Calculated properties

TaCrC [P3m1], -0.75% biaxial strain in the (11-20) plane | DFT-r2SCAN | strain normal to the (11-20) plane: 0.419 %